According to r2SCAN+rVV10, triclinic C18H17FO2S (P-1) has an electrons per atom (filled shells, S 3p) of 2.8, a band centre from the valence band top (filled shells, S 3p) of -5.17 eV, an electrons per atom (filled shells, F 2p) of 5.3 and a band centre from the valence band top (filled shells, F 2p) of -6.11 eV.

At the r2SCAN+rVV10 level, monoclinic AgGe3Te4 (Pm) shows an electrons per atom (filled shells, Ag 4d) of 9.8, a band centre from the Fermi level (filled shells, Ag 4d) of -4.36 eV, an electrons per atom (filled shells, Ge 4s) of 1.8, a band centre from the Fermi level (filled shells, Ge 4s) of -7.55 eV, an electrons per atom (filled shells, Ge 4p) of 2.3 and an electrons per atom (filled shells, Te 5s) of 1.8.

At the r2SCAN+rVV10 level, monoclinic C13H13ClN2O2 (P21) shows an electrons per atom (filled shells, N 2p) of 3.9, a band centre from the valence band top (filled shells, N 2p) of -5.80 eV, an electrons per atom (filled shells, Cl 3p) of 5.1 and a band centre from the valence band top (filled shells, Cl 3p) of -3.23 eV.

At the r2SCAN level, ThMn12-type Be12Ti shows an electrons per atom (filled shells, Ti 3d) of 2.8 and a band centre from the Fermi level (filled shells, Ti 3d) of -1.78 eV.

According to r2SCAN, trigonal Hf2Pd4ZnAl intermetallic (P-3m1) has an electrons per atom (filled shells, Al 3p) of 2.4 and a band centre from the Fermi level (filled shells, Al 3p) of -3.19 eV.

According to r2SCAN+rVV10, cubic Br3SbYb3 (Pm-3m) has an electrons per atom (filled shells, Yb 5d) of 1.3, a band centre from the Fermi level (filled shells, Yb 5d) of -4.64 eV, an electrons per atom (filled shells, Yb 4f) of 13.9, a band centre from the Fermi level (filled shells, Yb 4f) of -0.27 eV, an electrons per atom (filled shells, Sb 5s) of 1.3 and a band centre from the Fermi level (filled shells, Sb 5s) of -9.90 eV.

At the r2SCAN level, monoclinic silver bismuth tungsten oxide (AgBiW2O8) (C2/m) shows an electrons per atom (filled shells, W 5d) of 3.1, a band centre from the valence band top (filled shells, W 5d) of -4.74 eV, an electrons per atom (filled shells, O 2p) of 4.9 and a band centre from the valence band top (filled shells, O 2p) of -3.14 eV.

According to r2SCAN, tetragonal niobium platinum germanide (Nb9Pt4Ge) (I4/mcm) has an electrons per atom (filled shells, Ge 4p) of 2.9 and a band centre from the Fermi level (filled shells, Ge 4p) of -3.81 eV.

At the r2SCAN level, orthorhombic Sc5Ir6Ga intermetallic (Immm) shows an electrons per atom (filled shells, Sc 3d) of 1.9, a band centre from the Fermi level (filled shells, Sc 3d) of -3.18 eV, an electrons per atom (filled shells, Ir 5d) of 8.1, a band centre from the Fermi level (filled shells, Ir 5d) of -3.22 eV, an electrons per atom (filled shells, Ga 4s) of 1.2 and a band centre from the Fermi level (filled shells, Ga 4s) of -7.79 eV.

According to r2SCAN, orthorhombic Mg6Pd5Pt intermetallic (Cmmm) has an electrons per atom (filled shells, Pd 4d) of 9.7, a band centre from the Fermi level (filled shells, Pd 4d) of -3.25 eV, an electrons per atom (filled shells, Pt 5d) of 9.4 and a band centre from the Fermi level (filled shells, Pt 5d) of -3.40 eV.

At the r2SCAN+U level, monoclinic thallium barium iron fluoride (Tl2BaFe3F12) (C2/m) shows an electrons per atom (filled shells, Tl 6s) of 1.9, a band centre from the valence band top (filled shells, Tl 6s) of -3.83 eV, an electrons per atom (filled shells, Tl 6p) of 0.4, a band centre from the valence band top (filled shells, Tl 6p) of -4.83 eV, an electrons per atom (filled shells, Ba 5p) of 5.9 and a band centre from the valence band top (filled shells, Ba 5p) of -12.01 eV.

At the r2SCAN+rVV10 level, C14H10BrN3 (Cc) shows an electrons per atom (filled shells, Br 4p) of 5.0 and a band centre from the valence band top (filled shells, Br 4p) of -3.39 eV.

According to r2SCAN, trigonal Ba3P2Pd9Sb (P-3m1) has an electrons per atom (filled shells, Ba 5p) of 6.0, a band centre from the Fermi level (filled shells, Ba 5p) of -13.42 eV, an electrons per atom (filled shells, Pd 4d) of 9.5, a band centre from the Fermi level (filled shells, Pd 4d) of -2.71 eV, an electrons per atom (filled shells, Sb 5s) of 1.5 and a band centre from the Fermi level (filled shells, Sb 5s) of -10.28 eV.

At the r2SCAN level, rhombohedral Ca3Zn2Al7 intermetallic (R-3m) shows an electrons per atom (filled shells, Zn 3d) of 9.9, a band centre from the Fermi level (filled shells, Zn 3d) of -8.00 eV, an electrons per atom (filled shells, Al 3p) of 2.7 and a band centre from the Fermi level (filled shells, Al 3p) of -3.18 eV.

According to r2SCAN, monoclinic nickel cobalt telluride (Ni3Co2Te8) (C2/m) has an electrons per atom (filled shells, Te 5p) of 4.2 and a band centre from the Fermi level (filled shells, Te 5p) of -3.54 eV.

At the r2SCAN+rVV10 level, C4H6O2N2 (P21/c) shows an electrons per atom (filled shells, N 2p) of 3.7 and a band centre from the valence band top (filled shells, N 2p) of -5.03 eV.